{"formula": "SnFeBi2O6", "sg": "P2_1/c", "xc": "r2SCAN+U", "V/N [A^3/atom]": 13}
{"formula": "CuV2Sb3", "sg": "P-4m2", "xc": "r²SCAN", "G [GPa]": 70.8, "E [GPa]": 175, "ν": 0.23, "ρ [g/cm^3]": 7.96, "bulk modulus [GPa]": 109, "A^U": 0.31}
{"formula": "Al4FeMn", "sg": "P4/mmm", "xc": "r²SCAN", "V_zz(Mn) [×10²¹ V/m²]": 1.11, "electric field gradient asymmetry η at the manganese nucleus": 0.21, "magnitude of the Mn quadrupole coupling constant [MHz]": 8.87, "highest pure quadrupole resonance frequency of manganese [MHz]": 2.64, "V_zz(Fe) [×10²¹ V/m²]": -2.43, "electric field gradient asymmetry η at the iron nucleus": 0.00}
{"formula": "PtIrLa2", "sg": "P-3m1", "xc": "r²SCAN", "L* (CIELAB colour)": 66, "a* coordinate in CIELAB color space": -2, "b*": -8, "CIELAB chroma C*": 9}
{"formula": "CaNiCrO9P2", "sg": "Pnma", "xc": "HSE06", "calculated bandgap [eV]": 2.7}
{"formula": "In2LiAsO6", "sg": "R3", "xc": "r²SCAN", "VB1–VB2 splitting [eV]": 0.00}
{"formula": "Nb5Ta2Ti2", "sg": "P-1", "xc": "r²SCAN", "V_zz(Ti) [×10²¹ V/m²]": 1.00, "electric field gradient asymmetry η at the titanium nucleus": 0.98, "magnitude of the Ti quadrupole coupling constant [MHz]": 5.96, "highest pure quadrupole resonance frequency of titanium [MHz]": 1.15, "V_zz(Ta) [×10²¹ V/m²]": -5.28, "electric field gradient asymmetry η at the tantalum nucleus": 0.47}
{"formula": "Pd3CaBa2Sb4", "sg": "P-4m2", "xc": "r2SCAN+rVV10", "free-carrier plasma energy without interband screening [eV]": 3.13, "minimum principal-axis bare plasma energy ħω_p,min [eV]": 1.62, "lowest volume plasmon energy E_p [eV]": 11.71, "percentage of solar radiation absorbed by an opaque slab [%]": 52, "visible light transmittance of a 10 nm film [%]": 48, "width of the hyperbolic region [eV]": 0.00}
{"formula": "Au3Sb2Te2", "sg": "P-1", "xc": "r2SCAN+rVV10", "DOS at E_F [per eV per atom]": 0.29}
{"formula": "LiMgPdSb", "sg": "F-43m", "xc": "r²SCAN", "average Bader charge of Li [e]": 0.86, "average Bader charge of Mg [e]": 1.58, "average Bader charge of Pd [e]": -1.37, "average Bader charge of Sb [e]": -1.07}
{"formula": "CuYKSe3", "sg": "P2_1/m", "xc": "r2SCAN+rVV10", "Drude plasma energy ħΩ_p [eV]": 1.72, "Fermi-surface rms average of v_F [×10⁵ m/s]": 2.32, "ρ·λ [×10⁻¹⁶ Ω m²]": 40.9, "lowest Drude plasma frequency [eV]": 0.77, "ω_p,max [eV]": 2.49, "resistivity–mean free path product along the best axis [×10⁻¹⁶ Ω m²]": 20.7}
{"formula": "ZnAgHf", "sg": "P-6m2", "xc": "r²SCAN", "ρλ along the worst axis [×10⁻¹⁶ Ω m²]": 20.6}
{"formula": "MnPd8Au2", "sg": "C2/m", "xc": "r²SCAN", "ρλ along the worst axis [×10⁻¹⁶ Ω m²]": 13.9, "transport spin polarization [%]": 44}
{"formula": "Ni6TaHf", "sg": "P-6m2", "xc": "r²SCAN", "DOS at E_F [per eV per atom]": 0.40}
{"formula": "Rb3NpO4(OH)2·H2O", "sg": "P2_1/c", "case": "237Np Mössbauer spectrum", "xc": "r²SCAN", "isomer shift (IS) at the Np site relative to NpAl2 [mm/s]": -78, "Np quadrupole coupling constant [mm/s]": -133.87, "V_zz(Np) [×10²¹ V/m²]": -68.4, "electric field gradient asymmetry η at the neptunium nucleus": 0.09}
{"formula": "Fe2Sr3O5", "sg": "Immm", "xc": "r2SCAN+U", "V_zz(Fe) [×10²¹ V/m²]": 4.66, "electric field gradient asymmetry η at the iron nucleus": 0.08}